Calculated properties

Compound & Symmetry & Case & Method & Remark & log₁₀ solubility of N (N/host atomic ratio) at 100 °C & log₁₀ solubility of N (N/host atomic ratio) at 400 °C & log₁₀ solubility of N (N/host atomic ratio) at 800 °C \\
\hline
Zr & P6$_{3}$/mmc, hexagonal & nitrogen interstitial ($\mathrm{N_{i}}$), N$_{2}$ partial pressure of 1 bar, provided no compound precipitates & r²SCAN & this method missed its lab check on heats of solution; beyond the dilute limit, so only a formal value & 51.7 & 26.7 & 15.2 \\